SnGeSeTe monolayer of the SnS structure type whose top side carries Ge and Se and whose bottom side carries Sn and Te, in a form that is relaxed from a start with the two planes slid opposite ways, and the metals close together between the chalcogens, on the polar form's lattice
functional: r2SCAN+rVV10
remark: not checked against measurements; the gap closes away from the polar form, so it's sensitive to the k-mesh
relative energy (polar phase set to zero): -126.78 meV per 4-atom cell

single layer PbGeSe2 of SnS type (upper: Ge and Se, lower: Pb and Se), in a form that is relaxed from a start with the two planes slid opposite ways, and the metals close together between the chalcogens, on the polar form's lattice
functional: r2SCAN+rVV10
remark: not checked against measurements
relative energy (polar phase set to zero): 242.65 meV per 4-atom cell

an SnS-type monolayer of SnSiSSe (Si and Se above, Sn and S below), in a form with the polar displacement turned along the zigzag axis, on the polar form's lattice
functional: DFT (PBEsol)
remark: not checked against measurements
relative energy (polar phase set to zero): 55.89 meV per 4-atom cell

monolayer of SnS-type Sn2STe whose upper sublayer holds Sn and S and whose lower sublayer holds Sn and Te, in a form that is relaxed from a start with the two planes slid opposite ways, and the metals close together between the chalcogens, on the polar form's lattice
functional: DFT (PBEsol)
remark: not checked against measurements
relative energy (polar phase set to zero): 91.41 meV per 4-atom cell